Computed values

Q: What does DFT-PBE give for Ni-site Cu (site 1 of 2) in Ni₃CoSi₈ (space group Cmmm) (site fraction 1/6)?
A: The energy of substitution is 1.88 eV.

Q: What does PET-MAD-S 1.6 (machine-learned potential) give for Ge-site Bi (next to 1 Ge and 3 Sn) in SnGeSi (space group P3m1) (site fraction 1/8)?
A: The energy of substitution is 0.88 eV.

Q: What does DFT-PBEsol give for As-site Si in AlGaAsSb (space group R3m) (ε_biaxial = +0.8%, strain plane (0001) in the ordered-cell basis, doping level 1/7) (remark: doubtful: it includes the strain energy of another functional's geometry)?
A: The energy of substitution is 1.34 eV.

Q: What does PET-OMAD-S (machine-learned potential) give for Cu-site Pd in Cu₂BaAs₂ (space group I4/mmm) (site fraction 1/10)?
A: The energy of substitution is -0.59 eV.

Q: What does DFT (LDA) give for P substituting for N (next to 2 Nb and 4 Ti) in Ti2Nb2CN3 (space group I4/mmm) (1 in 12)?
A: The energy of substitution is 3.62 eV.

Task: estimate the DFT-PBE result for Ti-site Mn in Ti₂Hf₂C₃N (space group R-3m) (site fraction 1/8).
Answer: energy of substitution 2.82 eV

Q: What does PBEsol+D3(BJ) give for As-site Sn in GaIn₂AsSb₂ (space group Pmn2₁) (site fraction 1/4) (remark: doubtful: it includes the strain energy of another functional's geometry)?
A: The energy of substitution is 1.01 eV.

Task: estimate the PBE+D3(BJ) result for Te-site As (site 3 of 5) in Mo₂W₂Se₃Te₅ (space group Pm) (site fraction 1/10).
Answer: energy of substitution 0.44 eV

Q: What does DFT-PBE give for Rb-site Ba in RbBr (space group Immm) (+3% (110) epitaxial strain, dopant fraction 1/16)?
A: The energy of substitution is 0.68 eV.

Q: What does DFT-PBEsol give for C-site F (site 2 of 2) in MoTiCN (space group P3m1) (site fraction 1/8)?
A: The energy of substitution is -2.26 eV.

Q: What does PBE+D3(BJ) give for Pb substituting for In in InGa3Te4 (space group P3m1) (1 in 4)?
A: The energy of substitution is 0.92 eV.

Q: What does PET-OMat-S (machine-learned potential) give for Al-site Mo in IrAl₃ (space group P6₃/mmc) (site fraction 1/36)?
A: The energy of substitution is 0.22 eV.

Q: What does SevenNet-l3i5 (machine-learned potential) give for C-site O (site 1 of 3) in Nb₂CN (space group Pm) (site fraction 1/6)?
A: The energy of substitution is -1.72 eV.

Task: estimate the DFT-r2SCAN result for Zr-site Ta (site 1 of 2) in ZrSiC₂ (space group P3m1) (site fraction 1/8) (remark: doubtful: it includes the strain energy of another functional's geometry).
Answer: energy of substitution 0.31 eV

Task: estimate the DFT-PBEsol result for Ta-site W in VTaC₂ (space group R-3m) (site fraction 1/7).
Answer: energy of substitution 1.48 eV

Q: What does DFT-r2SCAN give for I substituting for Se in Hg2SSe (space group P3m1) (1 in 9)?
A: The energy of substitution is 0.10 eV.

Q: What does DFT-r2SCAN give for Ge-site Al (4-fold site) in cubic spinel Ge₃N₄ (site fraction 1/12) (remark: doubtful: it includes the strain energy of another functional's geometry)?
A: The energy of substitution is -1.12 eV.

Task: estimate the PET-OMat-S (machine-learned potential) result for Sb substituting for Sn (6-fold site) in Hf3Sn3N8 (space group R-3m) (1 in 6).
Answer: energy of substitution 0.73 eV

Task: estimate the SevenNet-0 (machine-learned potential) result for Lu substituting for Y in Be2YTaSi2 (space group P-3m1) (1 in 4).
Answer: energy of substitution 0.15 eV

Q: What does DFT-PBE give for Se-site Bi (site 2 of 2) in KSbSe₂ (space group P2/c) (site fraction 1/16)?
A: The energy of substitution is 2.08 eV.

Task: estimate the DFT-r2SCAN result for Sb-site Te (site 2 of 2) in ordered GaAs₀.₅Sb₀.₅ (space group R3m) (site fraction 1/8).
Answer: energy of substitution 0.37 eV

Task: estimate the DFT-r2SCAN result for As substituting for S (site 2 of 3) in Cd5ZnS5Se (space group P2) (1 in 10) (remark: doubtful: it includes the strain energy of another functional's geometry).
Answer: energy of substitution 2.27 eV

Task: estimate the PET-OMat-S (machine-learned potential) result for Ni-site Pt in cubic Laves phase Ni₂Zr (site fraction 1/16).
Answer: energy of substitution -0.97 eV

Task: estimate the DFT-PBEsol result for Ti-site Nb (site 2 of 2) in ordered Hf₀.₂₅Ti₀.₇₅O₂ (space group Immm) (site fraction 1/9).
Answer: energy of substitution 1.38 eV